Simulation summary

Pd segregated at the Σ5 (210)[001] symmetric tilt grain boundary in fcc Cu, 0.86 nm² per solute atom / r2SCAN meta-GGA (remark: this method missed its lab check) / ΔE_seg for the most stable segregation site, bulk Cu substitutional reference (negative = attractive): -0.35 eV